DFT results

OH on acac-precovered Rh(111) (1.9 acac/nm²), 1.57 nm² cell, acac: acetylacetonate | rev-vdW-DF2 | net QTAIM charge on the adsorbate -0.41 e | ΔΦ_ads 0.01 eV | highest adsorbate normal-mode frequency (harmonic approximation) 3388 cm^-1